DFT results

| compound | space group | theory | result |
|---|---|---|---|
| In2 Ir1 Zn1 | P63/mmc, No. 194 | DFT-r2SCAN | number of 5d electrons per iridium atom in filled states 8.3; band center ε_5d − EF of occupied Ir states -2.79 eV; number of 3d electrons per zinc atom in filled states 10; band center ε_3d − EF of occupied Zn states -7.54 eV; number of 5s electrons per indium atom in filled states 1.0; band center ε_5s − EF of occupied In states -6.90 eV |
| Rh5 Sb1 Y2 Zn2 | P4/mbm, No. 127 | DFT-r2SCAN | number of 5s electrons per antimony atom in filled states 1.5; band center ε_5s − EF of occupied Sb states -10.28 eV; number of 5p electrons per antimony atom in filled states 3.3; band center ε_5p − EF of occupied Sb states -4.02 eV |
| Cl6 K2 Np1 Tl1 | P21/c, No. 14 | r²SCAN+U | number of 3p electrons per potassium atom in filled states 6.0; occupied K 3p band center relative to the valence band maximum -13.47 eV; number of 6s electrons per thallium atom in filled states 1.9; occupied Tl 6s band center relative to the valence band maximum -4.34 eV; number of 6p electrons per thallium atom in filled states 0.7; number of 6d electrons per neptunium atom in filled states 1.7 |
| C14H13IN2O5 | Cc, No. 9 | r²SCAN+rVV10 | number of 2p electrons per carbon atom in filled states 2.6; occupied C 2p band center relative to the valence band maximum -5.23 eV; number of 1s electrons per hydrogen atom in filled states 0.7; occupied H 1s band center relative to the valence band maximum -5.45 eV; number of 2p electrons per oxygen atom in filled states 4.3; occupied O 2p band center relative to the valence band maximum -4.15 eV |
| CsCe2Br7 | Pnma | r²SCAN+U | number of 5p electrons per cesium atom in filled states 6.0; occupied Cs 5p band center relative to the valence band maximum -7.60 eV; number of 5d electrons per cerium atom in filled states 1.6; number of 4f electrons per cerium atom in filled states 1.2; occupied Ce 4f band center relative to the valence band maximum -0.23 eV; number of 4p electrons per bromine atom in filled states 5.4 |
| Ba4H4ICl3 | P4mm | r²SCAN+rVV10 | number of 5p electrons per barium atom in filled states 6.0; occupied Ba 5p band center relative to the valence band maximum -11.42 eV; number of 1s electrons per hydrogen atom in filled states 1.7; occupied H 1s band center relative to the valence band maximum -0.59 eV; number of 5p electrons per iodine atom in filled states 5.7; occupied I 5p band center relative to the valence band maximum -1.68 eV |
| Hf1 Np2 S6 Tl2 | C2/m, No. 12 | r²SCAN+rVV10 | number of 6s electrons per thallium atom in filled states 1.9; occupied Tl 6s band center relative to the valence band maximum -5.03 eV; number of 6p electrons per thallium atom in filled states 0.9; number of 6d electrons per neptunium atom in filled states 2.0; number of 5f electrons per neptunium atom in filled states 4.2; occupied Np 5f band center relative to the valence band maximum -0.49 eV |
| Cu1 O1 S1 Sb1 | P4/nmm, No. 129 | DFT-r2SCAN | number of 2p electrons per oxygen atom in filled states 4.9; occupied O 2p band center relative to the valence band maximum -5.89 eV; number of 3p electrons per sulfur atom in filled states 4.9; occupied S 3p band center relative to the valence band maximum -3.93 eV |
| thortveitite-type In2Si2O7 | - | DFT-r2SCAN | number of 5s electrons per indium atom in filled states 0.5; occupied In 5s band center relative to the valence band maximum -5.07 eV; number of 5p electrons per indium atom in filled states 0.7; occupied In 5p band center relative to the valence band maximum -3.33 eV; number of 3p electrons per silicon atom in filled states 0.9; occupied Si 3p band center relative to the valence band maximum -4.01 eV |
| Sc3GeN | Cmcm | DFT-r2SCAN | number of 2p electrons per nitrogen atom in filled states 4.2; band center ε_2p − EF of occupied N states -4.15 eV |
| Fe5 O24 P6 V1 | P1, No. 1 | r²SCAN+U | number of 2p electrons per oxygen atom in filled states 5.1; occupied O 2p band center relative to the valence band maximum -4.09 eV |
| C4H10BClN2O | P-1, No. 2 | r²SCAN+rVV10 | number of 2p electrons per oxygen atom in filled states 4.3; occupied O 2p band center relative to the valence band maximum -3.20 eV; number of 2p electrons per nitrogen atom in filled states 3.5; occupied N 2p band center relative to the valence band maximum -3.95 eV; number of 3p electrons per chlorine atom in filled states 5.1; occupied Cl 3p band center relative to the valence band maximum -1.68 eV |